DFT results

CrFeB$_2$ [Pmc2$_1$] by r²SCAN → mean Bader basin volume (Cr) 8.5 Å³, mean Bader basin volume (Fe) 9.2 Å³, mean Bader basin volume (B) 7.8 Å³
Ag$_3$ScSb$_3$Se$_8$ [R-3m] by r²SCAN → mean Bader basin volume (Ag) 19.2 Å³, mean Bader basin volume (Sc) 10.9 Å³, mean Bader basin volume (Sb) 21.7 Å³, mean Bader basin volume (Se) 28.9 Å³